r2SCAN meta-GGA predicts that Rh₃Zn₂Si in Cmmm has an elastic modulus c11 of 350 GPa, an elastic modulus c12 of 149 GPa, an elastic modulus c13 of 159 GPa, an elastic modulus c22 of 354 GPa, an elastic modulus c23 of 156 GPa and an elastic modulus c33 of 307 GPa.
r²SCAN+rVV10 predicts that C₁₃H₁₂ClN₃O₄ in C2/c has a dNN(H–N) of 1.01 Å, a dNN(C–H) of 1.08 Å, a dNN(C–N) of 1.35 Å, a minimum C–C interatomic distance of 1.36 Å and a dNN(O–Cl) of 1.45 Å.
r2SCAN meta-GGA gives VFeIrGa in F4̄3m (remark: metallic, and in good metals electrons carry most of the heat) a bulk-to-shear modulus ratio of 2.72, a longitudinal acoustic velocity of 5.23 km/s, a sound velocity vT (shear mode) of 2.60 km/s, a mean sound speed of 2.92 km/s, a T_Debye of 368 K and a theoretical minimum κL of 1.0 W m-1 K-1.
r2SCAN meta-GGA predicts that KSrBO₃ in P6₃/mmc has an average volume per atom of 15 Å³/atom.
r2SCAN meta-GGA predicts that TaCoGe in F4̄3m has a n(Ge 4p) per atom summed over filled states of 3.1 and a band center ε_4p − E_VBM of occupied Ge states of -3.01 eV.
r2SCAN meta-GGA predicts that CuSb in P63/mmc has an intensity reflection coefficient at 450 nm of 71 %, an intensity reflection coefficient at 550 nm of 78 %, an intensity reflection coefficient at 633 nm of 82 % and an intensity reflection coefficient at 650 nm of 82 %.
r2SCAN meta-GGA predicts that BaLaON in Pca21 has an energy offset between the first and second valence bands of 0.12 eV.
r²SCAN+rVV10 gives C13H17NO2S in P-1 an unsigned quadrupole coupling constant (QCC) of S of 32.6 MHz and a S NQR frequency ν_NQR (highest line) of 18.8 MHz.